Simulation summary

With r2SCAN meta-GGA, we obtain for TaNbCAs (P-6m2) a bulk modulus of 224 GPa.
With r2SCAN meta-GGA, we obtain for Hf2RhAu3 (P4mm) a bulk modulus of 180 GPa.